| crystal | case | functional | remark | result |
|---|---|---|---|---|
| bare Mo(110) surface | reaction MoO2Cl2 → MoO2Cl* + Cl* at a full inhibitor layer of iodoethane (bound by EtI → C2H5* + I*; 2.6 per nm²), 1.54 nm² surface unit cell | rev-vdW-DF2//r2SCAN+rVV10 | not checked against measurements; a higher saddle may lie on the way; from a constrained structure, not a true saddle; the inhibitors move aside, over an unknown barrier | transition-state energy referenced to the reactants at infinite separation -2.42 eV |
| bare Cu(100) surface | reaction Ru(tmm)(CO)3 → Ru(tmm)(CO)2* + CO* (Ru(tmm)(CO)3 = tricarbonyl(trimethylenemethane)ruthenium) at a full inhibitor layer of aniline (bound by aniline → C6H6N* + ½ H2; 3.9 per nm²), 1.01 nm² surface unit cell | optB88-vdW//r2SCAN+rVV10 | not checked against measurements; a surface atom is drawn up, over an unknown barrier; from a constrained structure, not a true saddle | transition-state energy referenced to the reactants at infinite separation 1.61 eV; activation energy from the adsorbed state 2.39 eV; inhibitor-induced shift in transition-state energy (inhibited minus uninhibited surface, each at its best site) 2.08 eV |
| bare W(110) surface | reaction MoCp2H2 → MoH(C5H5)2* + H* (MoCp2H2 = bis(cyclopentadienyl)dihydridomolybdenum) at a full inhibitor layer of butanethiol (bound by BuSH → C4H9S* + ½ H2; 6.1 per nm²), 1.48 nm² surface unit cell | rev-vdW-DF2//r2SCAN+rVV10 | not checked against measurements; from a constrained structure, not a true saddle; other bonds change too; the inhibitors move aside, over an unknown barrier | transition-state energy referenced to the reactants at infinite separation 7.15 eV; activation energy from the adsorbed state 7.46 eV; inhibitor-induced shift in transition-state energy (inhibited minus uninhibited surface, each at its best site) 11.62 eV |
| bare TiN(100) surface | reaction MoCl5 → MoCl4* + Cl* at a full inhibitor layer of benzaldehyde (bound by benzaldehyde → benzaldehyde*; 2.2 per nm²), less one molecule per cell,, 1.78 nm² surface unit cell | optB88-vdW//r2SCAN+rVV10 | not checked against measurements; an unconfirmed saddle; its electronic state is in doubt; other bonds change too; the inhibitors move aside, over an unknown barrier | transition-state energy referenced to the reactants at infinite separation -4.59 eV; activation energy from the adsorbed state 0.66 eV; inhibitor-induced shift in transition-state energy (inhibited minus uninhibited surface, each at its best site) 0.48 eV |